crystal & symmetry & case & functional & remark & result \\
\hline
quartz (silica) & P3₂21 & Ga–K complex (Ga_Si–Kᵢ), charge +1, spin 1/2, about C1 symmetry, nucleus: Si with 4 O at 1.60 to 1.62 Å, 3.53 Å from the atom with the most spin & r²SCAN on HSE06 geometries & HSE06, which gave the structure, may spread the hole too far & Voronoi atomic spin population ρ -0.001 electrons \\
ferroelectric orthorhombic hafnium oxide & - & Al–F complex (Al_Hf–F_O), charge +1, spin 1/2, on the O site with 3 Hf at a mean 2.10 Å, about C1 symmetry, nucleus: Hf with 7 O at 2.01 to 2.30 Å, 2.3 Å from the atom with the most spin & r²SCAN on HSE06 geometries & a lower, rearranged state exists; the electron may be partly the host's own & Voronoi atomic spin population ρ -0.007 electrons \\
ordered Hf₀.₅Zr₀.₅O₂ & Pc & W–Y complex (W_Hf–Y_Hf), polar orthorhombic phase, Hf and Zr in alternate (001) planes, charge 0, spin 1/2, about C1 symmetry, nucleus: W with 7 O at 1.89 to 2.25 Å, part of the defect and with the most spin & r²SCAN on HSE06 geometries & - & Voronoi atomic spin population ρ 0.724 electrons \\
silicon (Si) & - & Au–Ga complex (Au_Si–Ga_Si), charge -1, spin 1/2, about Cs symmetry, nucleus: Si with 4 Si at 2.36 Å, 3.83 Å from the atom with the most spin, mean of 2 alike & r²SCAN on HSE06 geometries & - & Voronoi atomic spin population ρ 0.033 electrons \\
monoclinic zirconia & - & Mn on the Zr site (Mn_Zr), charge 0, spin 3/2, about C1 symmetry, nucleus: Zr with 7 O at 2.04 to 2.26 Å, 3.12 Å from the atom with the most spin & r²SCAN on HSE06 geometries & - & Voronoi atomic spin population ρ 0.004 electrons \\
aluminum nitride (AlN) & - & Sc–Ti complex (Sc_Al–Ti_Al), charge -1, spin 1, about Cs symmetry, nucleus: Ti with 4 N at 2.03 to 2.22 Å, part of the defect and with the most spin & HSE06 & - & Voronoi atomic spin population ρ 1.427 electrons; s-projected spin magnetization within the atom's PAW sphere 0.013 electrons; p-orbital spin population in the atom's PAW sphere 0.013 electrons; d-orbital spin population in the atom's PAW sphere 1.286 electrons \\
beta-gallium oxide & C2/m & Ca–Si complex (Ca_Ga–Si_Ga), charge +1, spin 1/2, on the Ga site with 4 O at a mean 1.84 Å and the Ga site with 6 O at a mean 2.00 Å, about C1 symmetry, nucleus: Si with 4 O at 1.62 to 1.66 Å, part of the defect, 4.82 Å from the atom with the most spin & HSE06 & - & Voronoi atomic spin population ρ 0.000 electrons \\
gallium nitride (GaN) & - & Mn–vacancy complex (Mn_Ga–Va_Ga), charge -2, spin 3/2, about Cs symmetry, nucleus: Mn with 4 N at 1.72 to 1.99 Å, part of the defect and with the most spin & HSE06 & may be spin-contaminated & Voronoi atomic spin population ρ 3.221 electrons; s-projected spin magnetization within the atom's PAW sphere 0.021 electrons; p-orbital spin population in the atom's PAW sphere 0.036 electrons; d-orbital spin population in the atom's PAW sphere 3.097 electrons \\
zinc-blende Si₀.₅Ge₀.₅ & - & Sn–vacancy complex (Sn_Ge–Va_Si), an ordered alloy, charge +1, spin 1/2, about Cs symmetry, nucleus: Ge with 3 Si at 2.40 to 2.43 Å, with the most spin & HSE06 & sensitive to the k-mesh & Voronoi atomic spin population ρ 0.306 electrons; s-projected spin magnetization within the atom's PAW sphere 0.035 electrons; p-orbital spin population in the atom's PAW sphere 0.145 electrons; d-orbital spin population in the atom's PAW sphere -0.001 electrons \\
diamond (carbon) & - & Mg–Sn complex (Mg_C–Sn_C), charge +1, spin 1/2, about Cs symmetry, nucleus: C with 3 C at 1.49 to 1.61 Å, 1 Mg at 1.85 Å and 1 Sn at 2.31 Å, 3.09 Å from the atom with the most spin & r²SCAN on HSE06 geometries & - & Voronoi atomic spin population ρ -0.011 electrons \\
4H-silicon carbide & - & B–Cl complex (B_C–Cl_C), 4H polytype, charge +1, spin 1/2, on the hexagonal site of C and the quasi-cubic site of C, about Cs symmetry, nucleus: Si with 3 C at 1.83 to 1.84 Å, 1 Cl at 2.49 Å and 3 Si at 2.61 to 2.62 Å, with the most spin & HSE06 & - & Voronoi atomic spin population ρ 0.338 electrons; s-projected spin magnetization within the atom's PAW sphere 0.020 electrons; p-orbital spin population in the atom's PAW sphere 0.140 electrons; d-orbital spin population in the atom's PAW sphere 0.016 electrons \\
hexagonal lanthanum oxide & - & Al–Sr complex (Al_La–Sr_La), charge 0, spin 1/2, about C1 symmetry, nucleus: La with 7 O at 2.36 to 2.78 Å, 2.71 Å from the atom with the most spin & PBEsol on HSE06 geometries & a lower, rearranged state exists & Voronoi atomic spin population ρ -0.005 electrons \\
rutile SnO2 & P42/mnm & Ni on Sn's site, charge -1, spin 3/2, about D2h symmetry, nucleus: Sn with 6 O at 2.05 to 2.09 Å, 3.67 Å from the atom with the most spin, mean of 4 alike & PBEsol on HSE06 geometries & the ground state is unsure & Voronoi atomic spin population ρ 0.003 electrons \\
gallium arsenide (GaAs) & - & Se–vacancy complex (Se_As–Va_Ga), charge -1, spin 1/2, about Cs symmetry, nucleus: Se with 3 Ga at 2.48 Å, part of the defect, 3.8 Å from the atom with the most spin & r²SCAN on HSE06 geometries & probably depends on the cell's size & Voronoi atomic spin population ρ 0.006 electrons \\
magnesium oxide (MgO) & - & N–vacancy complex (N_O–Va_O), charge +2, spin 1/2, about C2 symmetry, nucleus: Mg with 5 O at 2.08 to 2.13 Å and 1 N at 2.22 Å, 2.22 Å from the atom with the most spin, mean of 2 alike & HSE06 & - & Voronoi atomic spin population ρ -0.003 electrons; s-projected spin magnetization within the atom's PAW sphere -0.001 electrons; p-orbital spin population in the atom's PAW sphere -0.001 electrons \\
tetragonal zirconium silicate (ZrSiO₄) & I4₁/amd & F–vacancy complex (F_O–Va_O), charge -2, spin 1/2, about Cs symmetry, nucleus: Zr with 7 O at 2.23 to 2.79 Å and 1 Si at 2.52 Å, with the most spin & r²SCAN on HSE06 geometries & - & Voronoi atomic spin population ρ 0.512 electrons \\
hafnon (hafnium silicate) & - & Sn on the Hf site (Sn_Hf), charge +1, spin 1/2, about C1 symmetry, nucleus: Si with 4 O at 1.60 to 1.66 Å, 1.66 Å from the atom with the most spin & DD-PBE0 on HSE06 geometries & - & Voronoi atomic spin population ρ -0.006 electrons \\
sinoite (disilicon dinitride oxide) & - & P–P complex (P_Si–P_Si), charge -1, spin 1/2, about C1 symmetry, nucleus: P with 1 O at 1.62 Å and 1 N at 1.73 Å, part of the defect and with the most spin & HSE06 & this charge is never the stable one & Voronoi atomic spin population ρ 0.684 electrons; s-projected spin magnetization within the atom's PAW sphere 0.018 electrons; p-orbital spin population in the atom's PAW sphere 0.389 electrons; d-orbital spin population in the atom's PAW sphere 0.011 electrons \\
bixbyite indium oxide & Ia-3 & Tc on the In site (Tc_In), charge +1, spin 3/2, on the In site with 6 O at a mean 2.18 Å, about S6 symmetry, nucleus: Tc with 6 O at 2.04 Å, part of the defect and with the most spin & HSE06 & - & Voronoi atomic spin population ρ 2.481 electrons; s-projected spin magnetization within the atom's PAW sphere 0.012 electrons; p-orbital spin population in the atom's PAW sphere 0.008 electrons; d-orbital spin population in the atom's PAW sphere 2.338 electrons; f-projected spin magnetization within the atom's PAW sphere 0.002 electrons \\
beta-Si3N4 & P63/m & Ge on Si's site next to Mg on Si's site, charge -1, spin 1/2, about Cs symmetry, nucleus: Si with 4 N at 1.73 to 1.74 Å, 3.31 Å from the atom with the most spin, mean of 2 alike & DD-PBE0 on HSE06 geometries & - & Voronoi atomic spin population ρ 0.000 electrons \\
cubic yttrium oxide & Ia-3 & Zn on the Y site (Zn_Y), charge 0, spin 1/2, on the Y site with 6 O at a mean 2.28 Å, about C1 symmetry, nucleus: Zn with 4 O at 2.00 to 2.21 Å, part of the defect, 2.86 Å from the atom with the most spin & r²SCAN on HSE06 geometries & a lower, rearranged state exists & Voronoi atomic spin population ρ 0.000 electrons \\
indium phosphide (InP) & - & N–vacancy complex (N_P–Va_In), charge -2, spin 1/2, about Cs symmetry, nucleus: P with 4 In at 2.56 to 2.58 Å, 4.04 Å from the atom with the most spin & HSE06 & - & Voronoi atomic spin population ρ 0.038 electrons; s-projected spin magnetization within the atom's PAW sphere 0.002 electrons; p-orbital spin population in the atom's PAW sphere 0.022 electrons \\
germanium (Ge) & - & interstitial C (Cᵢ), at the measured lattice, charge +1, spin 1/2, about C2v symmetry, nucleus: Ge with 4 Ge at 2.43 to 2.45 Å, 3.44 Å from the atom with the most spin, mean of 4 alike & PBEsol on HSE06 geometries & - & Voronoi atomic spin population ρ 0.028 electrons \\